Compound  Space group  Case  Method  Remark  Result
Y6SiS5  C2/m  In substituting for Y (site 1 of 2), 1 in 18  optPBE-vdW  -  D(E) averaged from about 0.4 eV below to about 0.4 eV above E_F 0.353 states/eV per atom
In2Mg5Sr (010)  Immm  4.3 Å film  HSE  doubtful  D(E) averaged from about 0.2 eV below to about 0.2 eV above E_F 0.508 states/eV per atom
InTi4SiC2  P-6m2  -  SevenNet-0 (machine-learned potential)  -  isotropic shear modulus μ (Hill approximation) 63.25 GPa; VRH Young's modulus 166.0 GPa; elastic constant C11 230.6 GPa; elastic constant C12 108.5 GPa; elastic constant C13 105.8 GPa; elastic constant C33 223.5 GPa
PdSn4  C2/m  -  HSE  -  D(E) averaged from about 0.4 eV below to about 0.4 eV above E_F 0.399 states/eV per atom
Au2Pd (11-20)  R-3m  4.3 Å film  r²SCAN  -  work function φ 5.16 eV
Zn2Pd5La5  C2/m  neutral La vacancy (VLa) (10-fold site), 36-atom cell  HSE  -  D(E) averaged from about 0.4 eV below to about 0.4 eV above E_F 0.563 states/eV per atom
Cu4Ca3Si2 (010)  C2/m  6.0 Å film  SG4  doubtful: it includes the strain energy of another functional's geometry  surface energy γ 1.24 J/m^2
MoTi3C3  Cmcm  -  r2SCAN+SOC  -  D(E) averaged from about 0.4 eV below to about 0.4 eV above E_F 0.329 states/eV per atom
FePt2  I4/mmm  (001) surface, 11.3 Å film  HSE  -  magnetic moment per atom 1.36 μB per atom
Al2MnV  F-43m  -  GGA-PBEsol  doubtful: the gap is so narrow that the bands may be inverted  m_e* 0.84 m_e
SnGeTe2 (010)  Cm  4.3 Å film  HSE  doubtful: it includes the strain energy of another functional's geometry  surface energy γ 0.14 J/m^2
B4P2AsSb  Pmm2  Ge-for-B substitution (GeB) (next to 2 P and 2 Sb), 1 in 16  MACE-MPA-0 (machine-learned potential)  -  substitution energy E_sub 1.03 eV
Ta4Mo5  I4/mmm  (110) surface, 6.8 Å film  GGA-PBEsol  -  work function φ 4.77 eV
GaInLa2 (110)  P4/mmm  8.0 Å film  r2SCAN+rVV10+SOC  -  work function φ 3.46 eV
RhOsLa2Si4  Pm  -  r²SCAN  -  volume 19.1 Å3/atom
Al6AuLa2Ge4  R-3m  neutral Al-on-Au antisite (AlAu), 52-atom cell  BEEF-vdW  -  D(E) averaged from about 0.4 eV below to about 0.4 eV above E_F 0.357 states/eV per atom
scheelite-type VScO4 (001)  I4_1/a  7.9 Å film  r²SCAN  -  IP 8.14 eV
Ga2InP3  P2  neutral O interstitial (O_i), 24-atom cell  DD-PBE0  -  calculated largest E_g near the Fermi energy 1.837 eV; calculated gap between the highest occupied and lowest unoccupied levels 1.837 eV
Au2CaSi2 (100)  I4/mmm  10.8 Å film  HSE12+SOC  -  D(E) averaged from about 0.2 eV below to about 0.2 eV above E_F 0.301 states/eV per atom
CoTiSi  P-62m  -  r²SCAN  -  reflectance R at λ = 589 nm 56.26 %; n at 589 nm 3.792; n at 193 nm 2.127; Im(ñ) at 193 nm 1.886
Ca3Mg2Ga  Cmmm  (100) surface, 8.0 Å film  r2SCAN+SOC  -  D(E) averaged from about 0.2 eV below to about 0.2 eV above E_F 0.803 states/eV per atom
Y6CSe3S2  C2/m  (010) surface, 17.4 Å film  optB86b-vdW  -  work function φ 3.10 eV
TiCuAg2S4  I-42m  Cr-for-Ti substitution (CrTi), 1 in 4  r²SCAN  -  substitution energy E_sub 2.22 eV
Ni9Ta2Y  R-3m  neutral Ni vacancy (VNi) (10-fold site), 36-atom cell  r²SCAN  -  D(E) averaged from about 0.4 eV below to about 0.4 eV above E_F 0.976 states/eV per atom